Calculated properties

Q: What does r2SCAN+rVV10 give for C₇H₈O₂S in P-1?
A: The hole effective mass along a direction 19° from [11−1] is 2.3 mₑ, the hole effective mass at 12° from the a axis is 4.3 mₑ and the hole effective mass along a direction 12° from [011] is 29 mₑ.

Q: What does r2SCAN+rVV10 give for Hg₂KSeBr₈ in P-1?
A: The hole effective mass along a direction 17° from [110] is 0.87 mₑ, the hole effective mass along a direction 24° from [1−11] is 4.9 mₑ and the valence-band hole effective mass at an angle of 12° to the reciprocal axis c* is 16 mₑ.

Q: What does r2SCAN+rVV10 give for HgAg₂SeCl₂ in Cmc2₁?
A: The m*h,b is 1.3 mₑ, the m*h,∥c is 4.7 mₑ and the a-axis hole mass mh,a is 11 mₑ.

Task: estimate the r2SCAN+rVV10 result for Ga₂TeS₂ in I4₁md.
Answer: ab-plane hole mass 2.2 mₑ and m*h,∥c 2.7 mₑ

Task: estimate the r2SCAN+rVV10 result for TlAgTcCl6 in P-31c.
Answer: ab-plane hole mass 4.5 mₑ and m*h,∥c 4.2 mₑ

Q: What does r2SCAN+U+rVV10 give for PdFe₂KBr₈ in Cm?
A: The hole effective mass at 3° from the a axis is 2.6 mₑ, the m*h,b is 2.9 mₑ and the valence-band hole effective mass at an angle of 3° to the reciprocal axis c* is 5.7 mₑ.

Task: estimate the DFT-r2SCAN result for Ta₂Eu₂O₇Cl₂ in C2/m.
Answer: hole effective mass along a direction 11° from [10−1] 2.2 mₑ, valence-band hole effective mass at an angle of 30° to the reciprocal axis c* 6.9 mₑ and m*h,b 8.2 mₑ

Q: What does r2SCAN+rVV10 give for In₂ZnPo₄ in I-4?
A: The ab-plane hole mass is 0.35 mₑ and the m*h,∥c is 0.46 mₑ.